Si52N56H16 model of Si-rich a-SiN:H with 13% hydrogen content, one He atom, at one cell's bottleneck, in a ring of 6 Si and 4 N atoms, centred 1.85 Å from the nearest atom of the undisturbed glass, closest contact He to N 2.12 Å | PBE0-D3(BJ) on r2SCAN+rVV10 geometries (remark: not checked against measurements; the glass is a bond-switching model) | ETS − E_gas for permeation (TS: highest point of the easiest path through the glass, gas: free-gas reference state): 1.14 eV | ETS − E_min for diffusion (TS: highest point of the easiest path through the glass, min: lowest-energy site): 1.17 eV
GeSe2 with an amorphous structure, one CO2 molecule | r2SCAN on r2SCAN+rVV10 geometries (remark: not checked against measurements; a learned potential made the glass; in some cells counted from a lower form of the glass, or the top is approximate, as no saddle converged) | median activation energy of permeability for 5 model cells (peak of the lowest-barrier path across the glass, gas-phase reference): 0.74 eV | median diffusion barrier over 5 cells (highest point on the lowest-barrier path through the glass, relative to the lowest-energy site): 0.88 eV
Na2Si2O5 with an amorphous structure, one triplet O2 molecule, at one cell's bottleneck, in a ring of 1 Na, 5 Si and 6 O atoms, centred 1.99 Å from the nearest atom of the undisturbed glass, closest contact O to Na 2.40 Å | rev-vdW-DF2 on r2SCAN+rVV10 geometries (remark: not checked against measurements; a learned potential made the glass; bonds of the glass change; the search can miss sites where the gas takes an electron or reacts) | ETS − E_gas for permeation (TS: highest point of the easiest path through the glass, gas: free-gas reference state): 1.34 eV | ETS − E_min for diffusion (TS: highest point of the easiest path through the glass, min: lowest-energy site): 1.30 eV
Y2Si2O7 with an amorphous structure, one Ar atom, at one cell's bottleneck, in a ring of 2 Y, 3 Si and 5 O atoms, centred 1.6 Å from the nearest atom of the undisturbed glass, closest contact Ar to O 2.55 Å | rev-vdW-DF2 on r2SCAN+rVV10 geometries (remark: not checked against measurements; a learned potential made the glass; bonds of the glass change; a lower path may be missing) | ETS − E_gas for permeation (TS: highest point of the easiest path through the glass, gas: free-gas reference state): 3.00 eV | ETS − E_min for diffusion (TS: highest point of the easiest path through the glass, min: lowest-energy site): 2.42 eV